{"formula": "BiPtLaO6", "sg": "P312", "xc": "vdW-DF-cx", "computed band-gap energy [eV]": 0.6}
{"formula": "AuBa2P", "sg": "Fm-3m", "xc": "PBEsol on HSE06 bands with spin–orbit coupling", "isotropic average of the electron mobility at T = 300 K [cm²/Vs]": 380.5, "directionally averaged hole mobility at 300 K [cm²/Vs]": 97.55}
{"formula": "Sn2Mg2PAs3", "sg": "C2", "xc": "DFT-PBEsol", "volume [Å³ per atom]": 27}
{"formula": "MgSiPSb", "sg": "I2_12_12_1", "xc": "DFT-PBEsol", "remark": "without LO-TO splitting", "maximum zone-center phonon frequency (no LO-TO splitting) [cm-1]": 437}
{"formula": "Ag3In", "sg": "Pmmm", "xc": "DFT-PBEsol", "λep": 0.314, "electron MFP at 300 K [nm]": 18.28}
{"formula": "MgLi2GeS2Se2", "sg": "C2", "xc": "DFT-r2SCAN", "mass density [g cm⁻³]": 3.106, "mean nearest-neighbor separation [Å]": 2.339, "unit-cell edge length a [Å]": 12.62, "b lattice parameter [Å]": 5.596, "unit-cell edge length c [Å]": 5.586, "cell angle beta (conventional cell) [degrees]": 115.5}
{"formula": "SnPb2CaTe4", "sg": "P2/m", "case": "+2.4% uniaxial deformation along [001], cell otherwise fixed", "xc": "DFT-r2SCAN", "computed band-gap energy [eV]": 0.8}
{"formula": "Li3Fr2I2Br3", "sg": "C2/m", "xc": "PET-MAD-S 1.6+D3(BJ) (machine-learned potential)", "θD from the mean sound velocity [K]": 136.0}